Compound  Space group  Case  Theory  Remark  Result  measured
CoSi (cobalt monosilicide)  -  film with its surfaces parallel to the (001) planes, ~9 Å thick, outermost Co replaced by Fe  PBE  -  magnetization M 0.15 μ_B/atom  -
ordered Ga0.5Al0.5N  Cm, No. 8  Zn_{Ga} defect (site 1 of 3), site fraction 1/9  LDA  doubtful: it includes the strain energy of another functional's geometry  substitutional energy 2.62 eV  -
titanium chromium carbide (TiCrC2)  R-3m, No. 166  neutral V_{Ti} defect, 28-atom cell, μi = μi(pure element)  MACE-MPA-0 (machine-learned potential)  -  defect formation enthalpy ΔHf 5.43 eV  -
TiCo intermetallic  Pm-3m, No. 221  (110)-oriented surface, film thickness 8.3 Å  PBEsol  doubtful  magnetization M 0.05 μ_B/atom  -
SnGe2N4  Cc  Fe substituting for Ge (site 2 of 2), 12.5% Fe  mBJ  -  calculated HOMO-LUMO energy gap ΔEHL 1.190 eV  -
MnAlGe (manganese aluminum germanide)  -  film with its surfaces parallel to the (100) planes, ~10 Å thick  PBE+rVV10L  -  workfunction 4.63 eV  -
Hf3S5Te  R3, No. 146  two-dimensional (2D) nanosheet, 1 monolayer  HSE06@PBE  doubtful  EA 4.58 eV  -
Ga5N2As3  Cm, No. 8  -  mBJ  -  calculated HOMO-LUMO energy gap ΔEHL 0.000 eV  -
ordered ZnS0.5Te0.5  R3m, No. 160  (11-20)-oriented surface, film thickness 4.0 Å  HSE06@PBE  -  EA 2.76 eV  -
Ti2CN  R-3m, No. 166  Pb_{Ti} defect, site fraction 1/14  PBE  -  substitutional energy 9.06 eV  -
SnPbSi4C5Ge  Cm, No. 8  -  PBE  -  near-Fermi-level density of states (DOS, window half-width ≈ 0.4 eV) 0.059 states/eV per atom  -
normal spinel dizinc stannate  Fd-3m, No. 227  neutral V_{Sn} defect, 28-atom host supercell  PBE  -  maximum local spin moment 0.604 Bohr magnetons  -
barium lead tin fluoride (BaPbSn2F8)  -  neutral V_{F} defect (site 4 of 4) in a sheet, 24-atom host supercell  PBE  -  total spin magnetic moment of the cell 1 Bohr magnetons; maximum local spin moment 0.227 Bohr magnetons  -
Y3In2Ga2AlN8  C222  -  SevenNet-l3i5+D3(BJ) (machine-learned potential)  -  average volume per atom 12.3 Å^3/atom  -
NbFeSb (niobium iron antimonide)  F-43m, No. 216  -  PBE  -  average volume per atom 17.6 Å^3/atom  -
WSTe  P-3m1  sheet, 2 layers  PET-OMAD-S+D3(BJ) (machine-learned potential)  -  cleavage energy 1.02 J/m^2  -
MnP-type PdSi  Pnma  (001) surface, 9.1 Å film  LDA  -  near-Fermi-level density of states (DOS, window half-width ≈ 0.2 eV) 0.463 states/eV per atom  -
ordered Sn0.125Si0.375Ge0.5  I-42m, No. 121  -  HSE03  -  calculated E_gap 0.86 eV  -
B27 titanium monosilicide  -  (001)-oriented surface, film thickness 7.4 Å  r²SCAN  -  near-Fermi-level density of states (DOS, window half-width ≈ 0.2 eV) 0.970 states/eV per atom  -
β-trisilicon tetranitride  -  C_{N} defect (site 2 of 2), site fraction 1/24  PBEsol+D3(BJ)  -  total spin magnetic moment of the cell 0.999 Bohr magnetons; maximum local spin moment 0.350 Bohr magnetons  -
t-hafnium(IV) oxide  -  (100)-oriented surface, film thickness 10.8 Å  PBE  -  surface energy γ 0.92 J/m^2  -
VSe2 (vanadium(IV) selenide)  P-3m1, No. 164  -  LDA  -  magnetization M 0.00 μ_B/atom  -
gallium aluminum arsenide (GaAl2As3)  I-4m2, No. 119  (100)-oriented surface, film thickness 6.1 Å  PBE  -  EA 4.90 eV  -
SiC (carborundum)  C2/m, No. 12  (100)-oriented surface, film thickness 19.9 Å  HSE06  -  calculated E_gap 1.35 eV  bulk SiC (6H, P63mc): band gap 2.86 eV (298 K, indirect)
ordered Sr0.5Ca0.5Zn2P2  C2/m, No. 12  (010)-oriented surface, film thickness 8.0 Å  HSE06@PBE  -  E_vac − E_VBM 4.50 eV  -
Sb2SeTe2  R-3m  sheet, 2 layers  PBE+D4  -  EA 5.04 eV  -
Ti4Al2CN  P-3m1, No. 164  (10-10)-oriented surface, film thickness 5.3 Å  PBEsol  -  near-Fermi-level density of states (DOS, window half-width ≈ 0.2 eV) 0.812 states/eV per atom  -
ordered WSe1.5S0.5  Cm, No. 8  two-dimensional (2D) nanosheet, 2-layer slab  PBE+D3(BJ)  -  mean NN distance 2.470 Å; out-of-plane distance between the outermost atoms 9.809 Å; average spacing between neighboring layers 6.359 Å  -
Hf2IrPtSi2  Pmc21  neutral Si vacancy (site 2 of 2), 24-atom cell, from the pure elements  r²SCAN  -  defect formation enthalpy ΔHf 2.85 eV  -
ordered Cd0.75Hg0.25S0.25Se0.75  R3m, No. 160  -  Stillinger-Weber (force field)  -  average volume per atom 27.0 Å^3/atom  -
zirconium tantalum carbide (ZrTa3C4)  P21/m, No. 11  -  MACE-MPA-0 (machine-learned potential)  -  lowest zone-center optical phonon frequency (negative if imaginary) 97.71 cm^-1  -
manganese platinum sulfide (MnPtS4)  P2/m, No. 10  two-dimensional (2D) nanosheet, 1 monolayer  LDA  -  EA 5.92 eV  -